Simulation summary

Bi6As10O23 in P1 | r2SCAN+rVV10 | formation enthalpy -1.31 eV/atom